{"compound": "C10H12Br2CuN4O2", "space_group": "#2", "system": "at 4 GPa", "method": "rVV10", "wavenumber of the lowest-lying optical phonon at the Brillouin zone centre (negative if imaginary) [cm⁻¹]": 57.05}
{"compound": "W2Mo2S7Te", "space_group": "#156", "method": "GFN1-xTB (tight binding)", "remark": "doubtful: it relaxed to a cell whose proportions differ from the given one's by over 8%", "wavenumber of the lowest-lying optical phonon at the Brillouin zone centre (negative if imaginary) [cm⁻¹]": 14.84}
{"compound": "Hg6S3SeTe2", "space_group": "#8", "method": "Stillinger-Weber (force field)", "wavenumber of the lowest-lying optical phonon at the Brillouin zone centre (negative if imaginary) [cm⁻¹]": 39.73}
{"compound": "hafnium silicon selenide", "space_group": "#129", "system": "+2% biaxial strain in the (100) plane, other dimensions held", "method": "GGA-PBEsol", "wavenumber of the lowest-lying optical phonon at the Brillouin zone centre (negative if imaginary) [cm⁻¹]": 89.45}
{"compound": "CuNiCo2", "space_group": "#11", "method": "GGA-PBEsol", "wavenumber of the lowest-lying optical phonon at the Brillouin zone centre (negative if imaginary) [cm⁻¹]": 92.84}
{"compound": "Be3Cd4S6Se", "space_group": "#160", "method": "PET-MAD-S 1.6 (machine-learned potential)", "wavenumber of the lowest-lying optical phonon at the Brillouin zone centre (negative if imaginary) [cm⁻¹]": 23.85}
{"compound": "TiNi3", "space_group": "R-3m", "method": "MEAM (force field)", "wavenumber of the lowest-lying optical phonon at the Brillouin zone centre (negative if imaginary) [cm⁻¹]": 132.8}
{"compound": "GaAuTeSe", "space_group": "#99", "method": "SevenNet-l3i5 (machine-learned potential)", "wavenumber of the lowest-lying optical phonon at the Brillouin zone centre (negative if imaginary) [cm⁻¹]": -65.43}
{"compound": "TcRb2CsO4", "space_group": "#82", "method": "PET-OMat-S (machine-learned potential)", "wavenumber of the lowest-lying optical phonon at the Brillouin zone centre (negative if imaginary) [cm⁻¹]": 53.65}
{"compound": "Ti3AlN2", "space_group": "P63/mmc", "method": "HSEsol", "wavenumber of the lowest-lying optical phonon at the Brillouin zone centre (negative if imaginary) [cm⁻¹]": 77.79}
{"compound": "Pd2Co7", "space_group": "#162", "method": "EAM (force field)", "wavenumber of the lowest-lying optical phonon at the Brillouin zone centre (negative if imaginary) [cm⁻¹]": 91.80}
{"compound": "SnIn2Cu3", "space_group": "#38", "method": "SevenNet-0 (machine-learned potential)", "wavenumber of the lowest-lying optical phonon at the Brillouin zone centre (negative if imaginary) [cm⁻¹]": -30.16}
{"compound": "Co2BaO3", "space_group": "#65", "method": "PET-OMat-S (machine-learned potential)", "wavenumber of the lowest-lying optical phonon at the Brillouin zone centre (negative if imaginary) [cm⁻¹]": 53.13}
{"compound": "ZnAuLaAs2", "space_group": "#156", "method": "GGA-PBEsol", "wavenumber of the lowest-lying optical phonon at the Brillouin zone centre (negative if imaginary) [cm⁻¹]": 43.51}
{"compound": "Sr2CdBi2", "space_group": "Cmc21", "method": "r²SCAN", "wavenumber of the lowest-lying optical phonon at the Brillouin zone centre (negative if imaginary) [cm⁻¹]": 41.64}
{"compound": "titanium(IV) oxide", "space_group": "#194", "method": "GGA-PBEsol", "wavenumber of the lowest-lying optical phonon at the Brillouin zone centre (negative if imaginary) [cm⁻¹]": 20.13, "average ε∞": 3.209, "mean long-wavelength refractive index": 1.791, "refractive index difference ne − no": 0.007, "expt.": "TiO2 (anatase, I41/amd): refractive index 2.49; TiO2 (rutile, P42/mnm): electronic permittivity 7.33 (low temperature), size of the birefringence 0.287 (visible)"}
{"compound": "Al5InP2As4", "space_group": "#8", "method": "PET-MAD-S 1.6 (machine-learned potential)", "wavenumber of the lowest-lying optical phonon at the Brillouin zone centre (negative if imaginary) [cm⁻¹]": 58.36}
{"compound": "Ga6AgBa", "space_group": "#123", "method": "GGA-PBEsol", "wavenumber of the lowest-lying optical phonon at the Brillouin zone centre (negative if imaginary) [cm⁻¹]": 25.92}
{"compound": "Pt2PdFe2Mn", "space_group": "#99", "method": "MACE-MPA-0 (machine-learned potential)", "remark": "not the ground state", "wavenumber of the lowest-lying optical phonon at the Brillouin zone centre (negative if imaginary) [cm⁻¹]": 67.20}
{"compound": "TaScCa2O6", "space_group": "#123", "method": "GGA-PBEsol", "wavenumber of the lowest-lying optical phonon at the Brillouin zone centre (negative if imaginary) [cm⁻¹]": -134.8, "average ε∞": 4.892, "mean long-wavelength refractive index": 2.212}
{"compound": "CuAuSO", "space_group": "#160", "method": "MACE-MPA-0 (machine-learned potential)", "wavenumber of the lowest-lying optical phonon at the Brillouin zone centre (negative if imaginary) [cm⁻¹]": -97.13}
{"compound": "AlScSi2", "space_group": "#164", "method": "GGA-PBEsol", "wavenumber of the lowest-lying optical phonon at the Brillouin zone centre (negative if imaginary) [cm⁻¹]": 113.4}
{"compound": "MnCo4Fe", "space_group": "#191", "method": "GGA-PBEsol", "wavenumber of the lowest-lying optical phonon at the Brillouin zone centre (negative if imaginary) [cm⁻¹]": -99.03}
{"compound": "NaCuPS4", "space_group": "I-4", "method": "PET-OMat-S (machine-learned potential)", "wavenumber of the lowest-lying optical phonon at the Brillouin zone centre (negative if imaginary) [cm⁻¹]": 47.41}